Simulation summary

| compound | symmetry | system | theory | remark | result | lab value |
|---|---|---|---|---|---|---|
| TiSiN2O(010) | #9 | film thickness 8.7 Å | DFT (LDA) | - | ionisation energy 5.4 eV | - |
| MgSn2Br6 | #162 | neutral magnesium on the tin site, 27-site supercell | DFT (LDA) | - | average outward movement of the atoms coordinating the defect site -0.246 Å; largest displacement magnitude among host-lattice atoms 0.247 Å | - |
| HfTaSe4 | #164 | neutral missing hafnium atom, supercell size: 24 atoms, reference: pure elements | r²SCAN+rVV10 | doubtful: it includes the strain energy of another functional's geometry | ΔE_f 7.2 eV | - |
| Nb2TaCN2 | I4mm | (110) surface, 6.6 Å film | DFT (PBEsol) | - | surface energy per unit area 1.7 J/m2 | - |
| Mo8MnCoPt2Ni4 | I4/mmm | - | DFT (PBEsol) | - | ΔH_f -0.1 eV per atom | - |
| NbAs2(100) | #12 | film thickness 8.2 Å | DFT (LDA) | doubtful: it includes the strain energy of another functional's geometry | surface energy per unit area 1.7 J/m2 | - |
| alpha-quartz-type BeF2(0001) | - | film thickness 5.2 Å | HSE06@PBE | - | EA 1.9 eV | - |
| ordered Sn0.25Ge0.75Se0.75Te0.25 | #6 | neutral missing tellurium atom, supercell size: 32 atoms, reference: pure elements | optB88-vdW | doubtful: it includes the strain energy of another functional's geometry | ΔE_f 1.9 eV | - |
| HfSn3Te8 | - | freestanding sheet | optB88-vdW | doubtful | electron work function 5.4 eV | - |
| ordered Sc0.6In0.2Al0.2N | #107 | - | DFT (PBE) | - | direction-averaged hole mass m_h (harmonic mean) 0.353 m_0 | - |
| skutterudite-type NiP3 | - | neutral missing phosphorus atom, 32-site supercell | DFT (LDA) | - | DOS within ~0.4 eV of E_F 0.381 states/eV per atom | - |
| In2Al3As5 | R3m | - | DFT (LDA) | - | ΔH_f -0.3 eV per atom | - |
| ZrO2 | #68 | -3.6% biaxial strain in the (110) plane | PBE0@PBE | - | calculated largest energy gap near the Fermi level 6.579 eV; calculated energy gap between occupied and unoccupied states 6.579 eV | unstrained ZrO2 (phase not stated): band gap 5.8 eV (indirect) |
| ordered MoS1.5Se0.5 | #10 | freestanding sheet, 2 ML | HSE06@PBE | - | EA 4.1 eV | - |
| GeBi2Te4 | #160 | - | r²SCAN+rVV10 | doubtful | electron band mass 0.69 m_0 | - |
| monoclinic InGaO3(100) | #12 | film thickness 12.7 Å | RPBE | - | ionisation energy 6.5 eV | - |
| TaNbCN(010) | #8 | film thickness 4.5 Å | PET-MAD-S 1.6 (machine-learned potential) | - | surface energy per unit area 3.3 J/m2 | - |
| CoCu(11-20) | #187 | film thickness 7.4 Å | DFT (PBE) | - | DOS within ~0.2 eV of E_F 1.019 states/eV per atom; largest local magnetic moment (spin contribution) 1.795 μ_B | - |
| WGeSi | I4mm | (110) surface, 6.9 Å film | DFT (PBE) | - | electron work function 4.3 eV | - |
| ReMoO6 | P4mm | neutral O vacancy (next to 1 Mo and 1 Re), 32-atom cell, from the pure elements | DFT (r2SCAN) | doubtful | ΔE_f 3.3 eV | - |
| TiV2MoSi8 | #25 | - | PET-MAD-S 1.6 (machine-learned potential) | - | bulk modulus 151 GPa | - |
| B3AlP2As2 | Cm | - | PET-MAD-S 1.6 (machine-learned potential) | - | V/N 15 Å³ per atom | - |
| HgAs2O6 | P-31m | (11-20) surface, 7.4 Å film | HSE06@PBE | - | EA 4.8 eV | - |
| La2S2Te | #69 | - | SevenNet-0 (machine-learned potential) | - | V/N 31 Å³ per atom | - |